DFT results

At the PBEsol level, Ti₂AgAu₃Ga₂ in P4mm, #99 shows a volume of 16.5 Å³ per atom.
According to HSE06, Sr₃Al₂Si₂ in C2/m, #12 has a density of states within about 0.4 eV of the Fermi level of 0.244 states/eV per atom.
At the PBEsol level, WC-type molybdenum monocarbide shows a density of states within about 0.4 eV of the Fermi level of 0.230 states/eV per atom.
At the HSE06 level, a (101̄0) slab of C14 YRu₂ (4.5 Å thick layer) (remark: doubtful: it includes the strain energy of another functional's geometry) shows a surface energy of 1.89 J/m².